Formula  Case  Theory  Remark  Result
amorphous In-Zn-O with In:Zn = 5:1  In atom (bonded to 6 O; 3.81 Å from the defect) at interstitial H (charge -1; as H on metal; nearest metals In at 1.9 Å, In at 1.9 Å, In at 3.1 Å, In at 3.3 Å and Zn at 3.4 Å)  HSE06 on r2SCAN geometries  such values missed their lab check, which had only other elements; a learned potential made the glass; usually not the lowest form at this charge  ¹¹⁵In NMR quadrupolar coupling parameter C_Q 227 MHz
F on O's site in amorphous In-Ga-Zn oxide (In:Ga:Zn = 3:1:1)  at an O site originally bonded to In at 2.06 Å, In at 2.06 Å, In at 2.17 Å  DD-PBE0  a learned potential made the glass; not checked against measurements; one site in one model; it settled at another place or with other bonds; includes a lasting rearrangement of the glass  Fermi level, counted upwards from the conduction band minimum, at which the ion takes two electrons and parts into a neutral O vacancy and a distant ion (charge +1) 0.23 eV
polar orthorhombic (Pca21) HfO2 with Ca on 6.25% of the cation sites and compensating vacancies on 3.12% of the O sites  (111) film at +2% biaxial strain, one quasi-random Hf30Ca2O62 cell, uniform polarization reversal with oxygen crossing the cation planes, through Pbcm  PBEsol  the same calculation in r2SCAN+rVV10 missed its lab check; real films switch at far lower fields  ideal coercive field from the steepest point of the switching energy profile, forward 21.0 MV/cm; theoretical intrinsic coercivity from the steepest slope of the polarization-reversal path, backward 19.4 MV/cm
α-gallium mononitride  In–Cd defect pair (In(Ga)–Cd(Ga)), charge 0, spin 1/2, about Cs symmetry, nucleus: Ga with 4 N at 1.94 to 1.95 Å, 4.36 Å from the atom with the most spin, mean of 2 alike  r2SCAN on HSE06 geometries  -  e²qQ/h for ⁶⁹Ga 2.43 MHz; local spin population from Voronoi analysis 0.000 electrons